Computed values

Crystal	Space group	Theory	Result
Nb8Cr	I4/mmm	r²SCAN+rVV10	density of states within about 0.2 eV of the Fermi energy 1.280 states/eV per atom
NbMo2Ge2Si4	Fmm2, #42	PET-OMAD-S (machine-learned potential)	mean atomic volume 14 Å³ per atom